First-principles data

Task: estimate the r²SCAN+rVV10 result for Sc3TaC3 [I4132].
Answer: ρ_calc 6.03 g/cm³, atomization energy per atom 7.05 eV atom⁻¹ and DOS(EF) 0.296 per eV per atom

Task: estimate the GGA-PBEsol result for Lu7Zr8N16 [R-3m].
Answer: ρ_calc 9.44 g/cm³, E_compound − E_competing phases 42 meV atom⁻¹ and DOS(EF) 0.19 per eV per atom

Task: estimate the r²SCAN+rVV10 result for Si [Pbam].
Answer: ρ_calc 2.29 g/cm³ and atomization energy per atom 4.77 eV atom⁻¹
Experiment gives Si (Fd-3m) a density of 2.33 g/cm³ (bulk). Experiment gives Si (diamond, Fd-3m) a cohesive energy of 4.64 eV per atom.

Task: estimate the r²SCAN result for Ni₂GaSi [P6̄m2].
Answer: ρ_calc 6.73 g/cm³, atomization energy per atom 4.54 eV atom⁻¹ and DOS(EF) 0.511 per eV per atom

Task: estimate the optB86b-vdW result for Sr3ZnIn8I32 [P1].
Answer: ρ_calc 4.55 g/cm³ and E_compound − E_competing phases 41 meV atom⁻¹

Task: estimate the r²SCAN result for YB3O6 [Ibam].
Answer: ρ_calc 3.69 g/cm³, E_compound − E_competing phases 0 meV atom⁻¹ and atomization energy per atom 6.94 eV atom⁻¹

Task: estimate the HSE06 result for Gd7AlV8O32 [Fmm2].
Answer: ρ_calc 5.32 g/cm³ and E_compound − E_competing phases 50 meV atom⁻¹

Q: What does r²SCAN give for RuSb2O6 [P42/mnm]?
A: The ρ_calc is 6.98 g/cm³, the E_compound − E_competing phases is 92 meV atom⁻¹, the atomization energy per atom is 4.47 eV atom⁻¹ and the DOS(EF) is 0.32 per eV per atom.

Q: What does r²SCAN give for Zr2CuBi3 [P-4m2]?
A: The ρ_calc is 10.09 g/cm³, the E_compound − E_competing phases is 96 meV atom⁻¹, the atomization energy per atom is 3.93 eV atom⁻¹ and the DOS(EF) is 0.63 per eV per atom.

Q: What does r²SCAN give for LiMg₂Hf₄B₁₂H [R3m]?
A: The ρ_calc is 7.54 g/cm³ and the DOS(EF) is 0.086 per eV per atom.

Task: estimate the r²SCAN+rVV10 result for K₂Co₃Ga₁₃ [Pmma].
Answer: ρ_calc 5.99 g/cm³, E_compound − E_competing phases 44 meV atom⁻¹, atomization energy per atom 3.30 eV atom⁻¹ and DOS(EF) 0.31 per eV per atom

Q: What does r²SCAN give for Mn₃Rh₄PdAgIn₃ [P2₁]?
A: The ρ_calc is 9.94 g/cm³, the E_compound − E_competing phases is 23 meV atom⁻¹, the atomization energy per atom is 4.25 eV atom⁻¹ and the DOS(EF) is 0.27 per eV per atom.

Task: estimate the r²SCAN result for CoRuSi₂ [P2₁].
Answer: ρ_calc 7.47 g/cm³, E_compound − E_competing phases 15 meV atom⁻¹ and atomization energy per atom 5.64 eV atom⁻¹

Q: What does r²SCAN give for Sn5As6 [P-3m1]?
A: The ρ_calc is 5.47 g/cm³, the E_compound − E_competing phases is 54 meV atom⁻¹, the atomization energy per atom is 3.06 eV atom⁻¹ and the DOS(EF) is 0.01 per eV per atom.

Task: estimate the r²SCAN result for YZrRh₂ [Amm2].
Answer: ρ_calc 8.34 g/cm³, E_compound − E_competing phases 86 meV atom⁻¹, atomization energy per atom 5.96 eV atom⁻¹ and DOS(EF) 0.64 per eV per atom

Q: What does r²SCAN give for Lu3TaO7 [P-1]?
A: The ρ_calc is 9.72 g/cm³, the E_compound − E_competing phases is 8 meV atom⁻¹ and the atomization energy per atom is 7.38 eV atom⁻¹.

Q: What does r²SCAN give for BaNiSnSe₂S₂ [P4/nbm]?
A: The ρ_calc is 4.42 g/cm³, the E_compound − E_competing phases is 57 meV atom⁻¹ and the atomization energy per atom is 3.99 eV atom⁻¹.

Q: What does r²SCAN give for HfIr [Cmcm]?
A: The ρ_calc is 17.33 g/cm³, the E_compound − E_competing phases is 57 meV atom⁻¹, the atomization energy per atom is 7.74 eV atom⁻¹ and the DOS(EF) is 0.51 per eV per atom.

Task: estimate the r²SCAN+rVV10 result for Cs₂RbIn₂AlSe₆ [C2].
Answer: ρ_calc 4.51 g/cm³, E_compound − E_competing phases 34 meV atom⁻¹ and atomization energy per atom 3.49 eV atom⁻¹

Task: estimate the r²SCAN+rVV10 result for MoSeBr [F4̄3m].
Answer: ρ_calc 6.44 g/cm³, E_compound − E_competing phases 11 meV atom⁻¹ and atomization energy per atom 4.15 eV atom⁻¹

Task: estimate the r²SCAN result for BaVO2(PO4) [P21/c].
Answer: ρ_calc 4.21 g/cm³, E_compound − E_competing phases -10 meV atom⁻¹ and atomization energy per atom 5.84 eV atom⁻¹

Q: What does r²SCAN give for La₂(CN₂)₃ [C2/m]?
A: The ρ_calc is 4.01 g/cm³, the E_compound − E_competing phases is -336 meV atom⁻¹ and the atomization energy per atom is 6.32 eV atom⁻¹.

Task: estimate the r²SCAN result for Li₅Mo₇N₁₂ [Cmc2₁].
Answer: ρ_calc 6.46 g/cm³, E_compound − E_competing phases 9 meV atom⁻¹, atomization energy per atom 5.14 eV atom⁻¹ and DOS(EF) 0.12 per eV per atom

Task: estimate the r²SCAN result for Mg4PoSe3 [R-3m].
Answer: ρ_calc 5.02 g/cm³, E_compound − E_competing phases 73 meV atom⁻¹ and atomization energy per atom 3.30 eV atom⁻¹

Task: estimate the r²SCAN+rVV10 result for Ho3Er3Ta4B20 [P6/mmm].
Answer: ρ_calc 10.30 g/cm³, E_compound − E_competing phases 4 meV atom⁻¹ and DOS(EF) 0.14 per eV per atom

Task: estimate the r²SCAN+rVV10 result for CuAlF₆ [P2₁/c].
Answer: ρ_calc 4.06 g/cm³, E_compound − E_competing phases 14 meV atom⁻¹ and atomization energy per atom 4.44 eV atom⁻¹

Q: What does r²SCAN+rVV10 give for K₂LiVSe₄ [Fddd]?
A: The ρ_calc is 3.36 g/cm³, the E_compound − E_competing phases is -8 meV atom⁻¹ and the atomization energy per atom is 3.62 eV atom⁻¹.

Q: What does r²SCAN give for Hf2GeSiO8 [C2/m]?
A: The ρ_calc is 7.24 g/cm³, the E_compound − E_competing phases is 12 meV atom⁻¹ and the atomization energy per atom is 6.79 eV atom⁻¹.

Q: What does r²SCAN give for MnIr₂Be [Fm3̄m]?
A: The ρ_calc is 15.09 g/cm³, the E_compound − E_competing phases is 62 meV atom⁻¹, the atomization energy per atom is 5.78 eV atom⁻¹ and the DOS(EF) is 0.50 per eV per atom.

Task: estimate the r²SCAN result for Na₂GaIO₆ [P2₁/c].
Answer: ρ_calc 5.30 g/cm³ and atomization energy per atom 3.62 eV atom⁻¹

Task: estimate the r²SCAN+rVV10 result for CsHf₁₂Ge₁₂Sb₈Te₄ [Fmmm].
Answer: ρ_calc 8.53 g/cm³, E_compound − E_competing phases 32 meV atom⁻¹, atomization energy per atom 5.01 eV atom⁻¹ and DOS(EF) 0.24 per eV per atom

Task: estimate the r²SCAN result for CsSc₃Ru₂Sn [I4/mmm] (non-spin-polarized).
Answer: ρ_calc 4.69 g/cm³, atomization energy per atom 4.60 eV atom⁻¹ and DOS(EF) 0.653 per eV per atom